Simulation summary

Ba4SnGeSeS7 (P1) / PBEsol / m_e* 0.46 m_e
HgMg6Se3Te4 (R3m, #160) / HISS / m_e* 0.18 m_e
CrB-type GeY, -0.8% biaxial strain in the (001) plane / HSE06 (remark: without LO-TO splitting) / ω_max(Γ) 218 1/cm
C4HfNb2Ti (P2/m, #10) / PBEsol / frequency of the lowest Γ-point optical mode (negative values denote imaginary frequencies) 155.5 1/cm / EPC constant λ 0.539 / conduction-electron mean free path at 300 K 5.764 nm